First-principles data

At the HSEsol level, Cs2RbZn3H9 (cesium rubidium zinc hydride) (No. 166) shows a calculated minimum vertical band gap of 1.840 eV.